r²SCAN run on tetragonal (P42/nmc) HfO2 with La on 12.5% of the cation sites and compensating vacancies on 3.12% of the O sites, clamped to the polar phase's (111) plane at +2% biaxial strain, in its own lowest orientation, one quasi-random Hf28La4O62 cell (remark: the same calculation in r2SCAN+rVV10 missed its lab check; the tetragonal cell is distorted, and is tetragonal only on average) finished: total energy referenced to the monoclinic film = -44.1 meV per formula unit